DFT results

According to r2SCAN, CaIrAl2 (Pnma) has a density of electronic states at εF of 0.21 per eV per atom.
At the r2SCAN+rVV10 level, NbS2Cl2 (C2/m) shows a Vzz(Nb) of 6.15 ×10²¹ V/m², a Nb-site field-gradient asymmetry parameter of 0.26, a modulus of the niobium nuclear quadrupole coupling e²Qq/h of 47.6 MHz, a frequency of the uppermost Nb NQR line of 7.88 MHz, a Vzz(Cl) of -11.8 ×10²¹ V/m² and a Cl-site field-gradient asymmetry parameter of 0.92.
At the r2SCAN level, LiScCoSb (F-43m) shows a me* of 0.95 mₑ.
At the r2SCAN level, K2PdCl4F2 (I4/mmm) shows an average Bader charge of K of 0.89 e, an average Bader charge of Pd of 1.32 e, an average Bader charge of Cl of -0.46 e and an average Bader charge of F of -0.62 e.
At the r2SCAN level, La2RhGe3 (Pmm2) shows a 4s-projected electron count per Ge site in the occupied bands of 1.3, an EF-referenced center of mass of the occupied Ge 4s partial DOS of -8.76 eV, a 4p-projected electron count per Ge site in the occupied bands of 2.8 and an EF-referenced center of mass of the occupied Ge 4p partial DOS of -2.86 eV.
At the r2SCAN+U level, Cu2NiF6 (C2/c) shows an effective hole mass along the crystallographic c axis of 1.7 mₑ.
According to r2SCAN, Au5Ga (Cmmm) has an average Bader charge of Au of -0.15 e and an average Bader charge of Ga of 0.74 e.
At the r2SCAN+SOC level, CsNbV2O8 (P2_1/m) shows a SOC-induced valence-band spin splitting of 0.00 meV, a valence-band spin-splitting coefficient α of 0.00 eV Å, a SOC-induced conduction-band spin splitting of 0.00 meV and a coefficient α of the linear-in-k spin splitting in the conduction band of 0.00 eV Å.
At the r2SCAN level, CrB-type ThRh shows a C_abs/V of a small sphere in water (400–700 nm) of 13 μm²/μm³ and a C_abs/V of a small sphere in water (700–1350 nm) of 5.6 μm²/μm³.
At the r2SCAN level, K3PdF6 (P21/c) shows an electron effective mass me* at 2° from the (001) normal of 9.5 mₑ, an electron effective mass along b of 18 mₑ and an electron effective mass along a direction 2° from [100] of 22 mₑ.
At the r2SCAN level, Ag2Zn6Ga3 (P-1) shows a C45 of 3.4 GPa, a C46 of 11.1 GPa and a C56 of 13.8 GPa.
At the r2SCAN level, Na3Dy3PaS8 (R-3m) shows a nearest-neighbour Pa–S distance of 2.73 Å, a nearest-neighbour Dy–S distance of 2.75 Å and a nearest-neighbour Na–S distance of 2.93 Å.
At the r2SCAN+rVV10 level, Cs3La2PuSe6 (C2/m) shows a Pu local moment of 4.84 μB.
According to r2SCAN, CaV3Sb4 (Fmmm) has a total magnetic moment per atom of 0.00 μ_B/atom.
According to r2SCAN+U, NaAg2CeBr6 (R3) has a nearest-neighbour Ag–Br distance of 2.84 Å, a nearest-neighbour Ce–Br distance of 2.93 Å and a nearest-neighbour Na–Br distance of 2.93 Å.
According to r2SCAN, ScFe3Ge2 (P63/mmc) has a reflectivity for light of wavelength 450 nm of 45 %, a reflectivity for light of wavelength 550 nm of 56 %, a reflectivity for light of wavelength 633 nm of 58 % and a reflectivity for light of wavelength 650 nm of 59 %.
According to r2SCAN, Th2Ru6C5 (P4/mbm) has a density of electronic states at εF of 0.51 per eV per atom.
At the r2SCAN level, TaNb14Al (P4/mmm) shows a CIELAB lightness L* of 81, a redness (a*) of 6, a b* value of 5 and a CIELAB chroma C* of 7.
According to r2SCAN+U, BaFe(AsO4)2 (C2) has a Fe local moment of 4.02 μB.
At the r2SCAN level, Nb3Rh2Ir3 (Immm) shows an average Bader charge of Nb of 1.37 e, an average Bader charge of Rh of -0.47 e and an average Bader charge of Ir of -1.06 e.
At the r2SCAN level, Sc4ZrCu (P4/mmm) shows an orbital-resolved DOS at EF for Sc 3d (eV⁻¹ per Sc atom) of 1.22, an orbital-resolved DOS at EF for Zr 4d (eV⁻¹ per Zr atom) of 1.10 and an orbital-resolved DOS at EF for Cu 3d (eV⁻¹ per Cu atom) of 0.14.
At the r2SCAN level, Y3AlN2 (P63/mmc) shows an intraband plasma frequency of 3.65 eV, a vF,rms of 5.16 ×10⁵ m/s, a ρλ of 19.6 ×10⁻¹⁶ Ω m², a minimum plasma frequency of 1.20 eV, an ωp,max of 4.40 eV and a best-axis ρλ of 13.8 ×10⁻¹⁶ Ω m².
At the HSE06 level, AgTaWO6 (P-31c) shows a calculated Eg of 3.03 eV.
According to r2SCAN, Y6CrGe2S14 (P1) has a site-averaged Cr spin moment (incl. induced contributions) of 3.98 μB.